Simulation summary

InPSeS3 (P1) / r2SCAN+rVV10 and r2SCAN (remark: signs depend on the cell's orientation) / piezoelectric stress coefficient e11 0.03 C m⁻² / piezoelectric stress coefficient e12 -0.01 C m⁻² / piezoelectric stress coefficient e13 -0.01 C m⁻² / piezoelectric stress coefficient e14 -0.02 C m⁻² / piezoelectric stress coefficient e15 0.00 C m⁻² / piezoelectric stress coefficient e16 0.01 C m⁻²
BiTeO4 (C2) / r2SCAN (remark: signs depend on the cell's orientation) / piezoelectric stress coefficient e34 0.49 C m⁻² / piezoelectric stress coefficient e36 -0.53 C m⁻²
Bi4Ti3O12 (Cc) / r2SCAN (remark: signs depend on the cell's orientation) / piezoelectric stress coefficient e31 2.08 C m⁻² / piezoelectric stress coefficient e32 4.07 C m⁻² / piezoelectric stress coefficient e33 5.44 C m⁻² / piezoelectric stress coefficient e35 -0.35 C m⁻²
C7H14O2Cl2 (P1) / r2SCAN+rVV10 and r2SCAN (remark: signs depend on the cell's orientation) / piezoelectric stress coefficient e31 0.00 C m⁻² / piezoelectric stress coefficient e32 -0.05 C m⁻² / piezoelectric stress coefficient e33 -0.07 C m⁻² / piezoelectric stress coefficient e34 -0.08 C m⁻² / piezoelectric stress coefficient e35 0.04 C m⁻² / piezoelectric stress coefficient e36 0.02 C m⁻²
ZrSnSe4 (Imm2) / r2SCAN+rVV10 and r2SCAN (remark: signs depend on the cell's orientation) / piezoelectric stress coefficient e15 0.05 C m⁻² / piezoelectric stress coefficient e24 0.03 C m⁻² / piezoelectric stress coefficient e31 -0.15 C m⁻² / piezoelectric stress coefficient e32 0.31 C m⁻² / piezoelectric stress coefficient e33 0.56 C m⁻²
InCr(BF4)F2 (P1) / r2SCAN+U and HSE06 (remark: signs depend on the cell's orientation) / piezoelectric stress coefficient e31 -0.12 C m⁻² / piezoelectric stress coefficient e32 -0.09 C m⁻² / piezoelectric stress coefficient e33 -0.23 C m⁻² / piezoelectric stress coefficient e34 -0.13 C m⁻² / piezoelectric stress coefficient e35 0.12 C m⁻² / piezoelectric stress coefficient e36 0.08 C m⁻²
Cu2WSe4 (P-42m) / r2SCAN+rVV10 and r2SCAN (remark: signs depend on the cell's orientation) / piezoelectric stress coefficient e14 0.04 C m⁻² / piezoelectric stress coefficient e36 0.12 C m⁻²
Hf2(PO4)2(SO4) (Cc) / r2SCAN (remark: signs depend on the cell's orientation) / piezoelectric stress coefficient e31 -0.01 C m⁻² / piezoelectric stress coefficient e32 -0.04 C m⁻² / piezoelectric stress coefficient e33 -0.03 C m⁻² / piezoelectric stress coefficient e35 0.07 C m⁻²
Gd5V2O12 (C2) / r2SCAN+U and HSE06 (remark: signs depend on the cell's orientation) / piezoelectric stress coefficient e34 -0.13 C m⁻² / piezoelectric stress coefficient e36 0.06 C m⁻²
NiO2 (P63mc) / r2SCAN+U+rVV10 and r2SCAN+U (remark: signs depend on the cell's orientation) / piezoelectric stress coefficient e15 0.10 C m⁻² / piezoelectric stress coefficient e31 0.01 C m⁻² / piezoelectric stress coefficient e33 0.00 C m⁻²
Zn2MnSe3 (Cc) / r2SCAN and PBEsol+U (remark: signs depend on the cell's orientation) / piezoelectric stress coefficient e11 -0.03 C m⁻² / piezoelectric stress coefficient e12 0.04 C m⁻² / piezoelectric stress coefficient e13 -0.01 C m⁻² / piezoelectric stress coefficient e15 -0.01 C m⁻² / piezoelectric stress coefficient e24 0.00 C m⁻² / piezoelectric stress coefficient e26 0.03 C m⁻²
CdZn4Te5 (P3m1) / r2SCAN+rVV10 and r2SCAN (remark: signs depend on the cell's orientation) / piezoelectric stress coefficient e15 -0.03 C m⁻² / piezoelectric stress coefficient e22 0.05 C m⁻² / piezoelectric stress coefficient e31 -0.03 C m⁻² / piezoelectric stress coefficient e33 -0.07 C m⁻²
AgGaO2 (I-42d) / r2SCAN (remark: signs depend on the cell's orientation) / piezoelectric stress coefficient e14 0.36 C m⁻² / piezoelectric stress coefficient e36 0.33 C m⁻²
FeIn(AsO4)2 (I-4m2) / r2SCAN+U and HSE06 (remark: signs depend on the cell's orientation) / piezoelectric stress coefficient e15 -0.49 C m⁻² / piezoelectric stress coefficient e31 0.27 C m⁻²
SrCo2V2O8 (I41cd) / r2SCAN+U and HSE06 (remark: signs depend on the cell's orientation) / piezoelectric stress coefficient e15 -0.32 C m⁻² / piezoelectric stress coefficient e31 -0.27 C m⁻² / piezoelectric stress coefficient e33 -0.61 C m⁻²
ZrTi2O6 (P1) / r2SCAN (remark: signs depend on the cell's orientation) / piezoelectric stress coefficient e11 -0.48 C m⁻² / piezoelectric stress coefficient e12 -0.74 C m⁻² / piezoelectric stress coefficient e13 -0.48 C m⁻² / piezoelectric stress coefficient e14 0.07 C m⁻² / piezoelectric stress coefficient e15 -0.09 C m⁻² / piezoelectric stress coefficient e16 -0.02 C m⁻²